{"compound": "bare m-HfO₂(1̄11) surface", "system": "Si atom (in H6NSi2; bonded to 3 H and N; one of 2 alike) of reacted trisilylamine (split into SiH3 (on O) and H6NSi2 (on Hf)), coverage 0.76 per nm²", "method": "r²SCAN+rVV10", "remark": "other products may be lower", "shortest bond length Si-H [Å]": 1.48, "longest bond length Si-H [Å]": 1.52, "bond length Si-N [Å]": 1.71, "height above the adsorbate-free surface's top heavy atom [Å]": 1.8}
{"compound": "bare amorphous InGaZnO4", "system": "Si atom (in C6H16NSi; bonded to 2 H and N, and to O of the surface) of reacted SiH3(NiPr2) (split into C6H16NSi (on Ga and O) and H (on Zn)), coverage 0.86 per nm²", "method": "r²SCAN+rVV10", "remark": "one small patch, and a learned potential made the glass; other products may be lower", "shortest bond length Si-H [Å]": 1.47, "longest bond length Si-H [Å]": 1.48, "bond length Si-N [Å]": 1.85, "bond length Si-O (to the surface) [Å]": 1.60, "height above the adsorbate-free surface's top heavy atom [Å]": 1.1}
{"compound": "clean CoSi₂(111) surface with Si–Co–Si trilayer termination", "system": "Si atom (in C4H12NSi; bonded to 2 H and N, and to Co of the surface) of reacted SiH3(NEt2) (split into C4H12NSi (on Co and Si) and H (on Co and Si)), coverage 0.91 per nm²", "method": "r²SCAN+rVV10", "remark": "other products may be lower", "shortest bond length Si-H [Å]": 1.49, "longest bond length Si-H [Å]": 1.50, "bond length Si-N [Å]": 1.88, "bond length Si-Co (to the surface) [Å]": 2.25, "height above the adsorbate-free surface's top heavy atom [Å]": 1.8}
{"compound": "NiSi(010) (clean surface, Pnma indexing, b = shortest axis)", "system": "Si atom (bonded to 2 H and 2 N, and to 2 Ni of the surface) of intact adsorbed SiH2(NMe2)2, coverage 0.89 per nm²", "method": "r²SCAN+rVV10", "remark": "the thin slab distorts; the surface is metastable, as it has a lower form", "shortest bond length Si-H [Å]": 1.65, "longest bond length Si-H [Å]": 1.68, "shortest bond length Si-N [Å]": 1.70, "longest bond length Si-N [Å]": 1.90, "shortest bond length Si-Ni (to the surface) [Å]": 2.22, "longest bond length Si-Ni (to the surface) [Å]": 2.28}
{"compound": "bare Cu(111)", "system": "Si atom (in C6H16NSi; bonded to 2 H and N, and to 3 Cu of the surface) of reacted SiH3(NiPr2) (split into C6H16NSi (on Cu) and H (on Cu)), coverage 1.14 per nm²", "method": "r²SCAN+rVV10", "remark": "other products may be lower", "shortest bond length Si-H [Å]": 1.49, "longest bond length Si-H [Å]": 1.62, "bond length Si-N [Å]": 1.72, "shortest bond length Si-Cu (to the surface) [Å]": 2.33, "longest bond length Si-Cu (to the surface) [Å]": 2.57, "height above the adsorbate-free surface's top heavy atom [Å]": 1.9}